First-principles data

r²SCAN+rVV10 run on α-cristobalite SiO2(101) with 4.9 single silanols per nm², reaction O-SiMe3* + NH3 → O-H* + SiMe3(NH2) (inhibitor's displacement; following O-H* + SiMe3(NMe2) → O-SiMe3* + HNMe2; the grafted Si is bonded to one O of the surface), 1.63 nm² cell finished: QTAIM (Bader) charge of the reacting O atom at the transition state = -1.61 e, QTAIM (Bader) charge of the reacting Si atom at the transition state = 2.98 e, QTAIM (Bader) charge of the reacting N atom at the transition state = -1.30 e, QTAIM (Bader) charge of the reacting H atom at the transition state = 0.47 e